Computed values

La6CoCl11 (space group P42/n) was studied in r²SCAN+rVV10, where its number of 3p electrons per chlorine atom in filled states equals 5.4 and its Cl 3p-band center vs. VBM (occupied states) equals -5.31 eV.